DFT results

* gas-phase addition pathway from WO₂Cl₂ + NH₃ to WO(NH₂)(OH)Cl₂: ωB97X-D3(BJ) ΔS_rxn at 298 K and 1 bar -139.2 J/(mol K), reaction zero-point energy change ΔE_ZPE 6.2 kJ/mol